DFT results

Within ωB97X-D3(BJ), the gas-phase reaction Hf(CH3O)(MeCp)2(CH3) + SiH(NH2)3 → HfH(MeCp)2(CH3) + Si(NH2)3(OCH3) (second reactant: a molecular model of a hydride on nitride; surface modeled: silicon nitride) is found to have a ΔS‡ (298 K, 1 bar, singlet path, relative to separated reactants) of -210.1 J/(mol K) and a ZPVE correction to ΔH‡ (singlet path, separated-reactant reference) of 8.9 kJ mol⁻¹.

Within DFT (r2SCAN), Mg on a lattice site paired with S on a lattice site (MgC–SC) in C [Fd-3m, No. 227] (lowest-energy configuration for each charge state) (remark: the spin is unsure) is found to have a lowest principal value of the defect elastic dipole, q = +2, Fermi energy at the valence-band maximum (expansion positive) of 29.5 eV, an intermediate principal value of the force dipole tensor (elastic dipole, positive for dilation of the crystal) in the +2 charge state, EF at the valence band top of 57.0 eV and a largest elastic dipole eigenvalue at charge +2, Fermi energy at the valence-band maximum (positive if the lattice expands) of 57.3 eV.

The reaction SiH3* → SiH2* + H* (further dissociation; following SiH3(NiPr2) → SiH3* + NiPr2*; the grafted Si is bonded to one Ge of the surface) on bare Ge(100) surface with buckled (asymmetric) dimers ordered p(2×2) (1.28 nm² supercell) was studied in transition-state theory on r2SCAN+rVV10 (remark: not checked against measurements; a lower path may exist; a spin crossing wasn't calculated; a structure isn't fully relaxed), where its log10(k/s⁻¹) at 100 °C equals -3.9, its log10(k/s⁻¹) at 200 °C equals -0.3, its log10(k/s⁻¹) at 300 °C equals 2.1 and its log10(k/s⁻¹) at 400 °C equals 3.7.

Within rev-vdW-DF2, O atom adsorbed on Ru(0001) at a PF3 precoverage of 2.9 nm⁻² (supercell area of 1.02 nm²) is found to have a closest O(ads)–Ru(surf) contact of 1.98 Å.

an N vacancy with added H and F near the interface of Si3N4 on Si(001) (distance from interface 1 into the Si: 0.1 Å) was studied in DFT (r2SCAN) (remark: one site in one model; one charge is only metastable; the same calculation in HSE06 missed its lab check), where its 0/-1 trap level above the silicon valence band edge equals 1.02 eV.

An O atom (bonded to 3 Ga and 1 Zn; 2.80 Å from the defect) at an O vacancy holding one H (charge +1; as H on metal; the missing O was bonded to 2 Ga and 1 Zn; nearest metals Ga at 1.9 Å, Ga at 1.9 Å, Zn at 2.3 Å, Zn at 3.6 Å and Zn at 3.7 Å) in a-InGaZnO (In:Ga:Zn = 1:4:1) was studied in DFT (r2SCAN) (remark: not checked against measurements; a learned potential made the glass; without the cell's charged background, about 0.2 eV higher per unit of positive charge; with the core hole its sign may differ), where its initial-state O 1s binding energy relative to the average for oxygen in the defect-free film equals 0.06 eV and its initial-state O 1s core-level shift (CLS) from the same atom's binding energy in the pristine structure equals 0.19 eV.

Within rev-vdW-DF2, SiCl2OC(CH3)(CHC(CH3)(O)) adsorbed on Sc/Si-terminated ScSi(010) (axes c < a < b) is found to have a r_max(C–O), adsorbate-internal bonds of 1.47 Å, an O-Si bond length of the adsorbed species of 1.72 Å and a r_max(Si–Cl), adsorbate-internal bonds of 2.40 Å.

Within DFT-PBEsol, one adsorbed indium atom at a step with a triangular microfacet (B type) on the (111) surface of rhodium (remark: the same calculation in r2SCAN+rVV10 missed its lab check on barriers) is found to have an Ed on the upper terrace (hop mechanism) of 0.078 eV, an Ed for hopping along the lower side of the step edge of 0.364 eV, a step-down diffusion barrier via the hopping mechanism, relative to the upper-edge site of 0.368 eV, an Ehrlich–Schwoebel barrier for hopping (step-descent saddle energy minus terrace saddle energy) of 0.342 eV, an exchange barrier for interlayer transport down the step, measured from the upper-edge site of 0.710 eV and an additional step-edge barrier for exchange descent, taken as descent saddle energy minus terrace saddle energy of 0.684 eV.

gaseous RhH(C2H4)(CH3O)(acac) (acac: acetylacetonate) was studied in ωB97X-D3(BJ), where its total dipole moment equals 3.65 D.

Within RPBE//rev-vdW-DF2, the reaction Si3H8* → SiH3SiH2* + SiH3* on Ni-terminated δ-Ni2Si(100) (axes b < a < c) precovered with 2.9 CH2CHCH2 per nm² (1.05 nm² cell) (remark: not checked against measurements; the layer rearranges into a higher form than its reference, and a lower one may exist; an adsorbate has partly split; it may split as it lands) is found to have a reaction energy for separately adsorbed reactants and products of -0.72 eV.

Y-site Bi (BiY) in cubic Y2O3 [Ia-3, No. 206] (charge +1, spin 1/2, on the Y site with 6 O at a mean 2.28 Å, about S6 symmetry, nucleus: Y with 6 O at 2.28 to 2.30 Å, 5.31 Å from the atom with the most spin, mean of 6 alike) was studied in r2SCAN on HSE06 geometries (remark: this charge is never the stable one), where its N↑ − N↓ in the atom's Voronoi cell equals 0.001 electrons.

Within LAK with a full core hole on r2SCAN geometries, an O atom (neighbours Ga at 1.93 Å (which has 5 O), Zn at 2.00 Å (4 O), In at 2.10 Å (5 O)) in a-InGaZnO (In:Ga:Zn = 2:1:2) (undefected host, quenched structure no. 7, broadening width 1 eV, energies corrected to reproduce the experimental peak in ZnO) (remark: such values missed their lab check; a learned potential made the glass) is found to have an O K-edge absorption threshold (taken at a cross-section of 0.25 Mb) of 531.69 eV, a spectral centroid Ec of the oxygen K-edge absorption in the range 528 to 548 eV of 538.65 eV, an energy position of peak 1 of 3 in the O K-edge X-ray absorption near-edge structure of 534.1 eV, an energy position of oxygen K-edge XANES peak 2 of 3 of 538.1 eV and an O K-edge XANES peak position (peak 3 of 3) of 540.5 eV.

Within PBEsol ΔSCF on r2SCAN+rVV10 geometries, a C atom (bonded to 3 H and C; one of 2 alike) of intact adsorbed HNEt2 on bare alpha-Al2O3 (0001) (at a coverage of 0.73/nm²) (remark: not checked against measurements) is found to have a core-level C 1s binding-energy shift (relative to C bonded to 3 H and C in gaseous HNEt2) of -0.37 eV.

Within DFT-PBEsol, the band of the antisymmetric N-C stretch of CH3 bonded to N (mixed with the rock of CH3 bonded to N; the higher in wavenumber of 2 such; one mode per cell) at the reacting site after the step SiMe3* → SiMe2* + Me* (earlier: SiMe3(NMe2) dissociates at its bond to NMe2) on uncovered (111) face of aluminum (1.1 nm² surface cell) (remark: not checked against measurements; the product may have lower forms) is found to have an IR intensity per cell with the field normal to the surface of 0.0 km/mol.

Within transition-state theory on rev-vdW-DF2//r2SCAN+rVV10, the reaction O-AlH2(NMe3)* + NH3 → O-AlH(NH2)(NMe3)* + H2 (co-reactant's ligand exchange; following O-H* + AlH3(NMe3) → O-AlH2(NMe3)* + H2; the grafted Al is bonded to one O of the surface) on α-cristobalite SiO2(101) with a single-silanol density of 4.9 nm⁻² (cell area 1.63 nm²) (remark: r2SCAN+rVV10 missed its lab check on barriers; a barrierless path may exist) is found to have a log10 of the rate constant (s⁻¹) for reaction from the adsorbed state at 300 °C of 8.3 and a log10 of the rate constant (s⁻¹) for reaction from the adsorbed state at 400 °C of 8.9.

near-surface B diffusion into the Si-terminated PtSi(011) slab (axis convention b < a < c, θ(B) = 1.3 nm⁻², hop from the preferred site 0–2.37 Å deep to the preferred site 2.37–4.73 Å deep) was studied in RPBE + harmonic transition-state theory on rescaled rev-vdW-DF2 geometries and vibrations (remark: not checked against measurements; a host atom moved far off its site), where its log10 k (k in s⁻¹) at 200 °C equals -0.3, its log10 k (k in s⁻¹) at 300 °C equals 2.1 and its log10 k (k in s⁻¹) at 400 °C equals 3.7.